Computed values

C96H54 model of a-C:H at 36 at% H, reaction C=C + HF → C(F)-CH of one molecule with one C=C bond, at one 1.32 Å bond picked as typical, with the attacked C bonded to 3 C, and the double bond's other C to 3 C at angles of 116° and 126° to the bond, with the molecule beside it, before it reacts by r2SCAN+rVV10 (remark: the glass is a bond-switching model) => distance from the attacked C to the double bond's other C 1.32 Å, distance from the attacked C to the molecule's F 3.66 Å, distance from the molecule's F to the transferred H 0.95 Å, distance from the double bond's other C to the transferred H 2.83 Å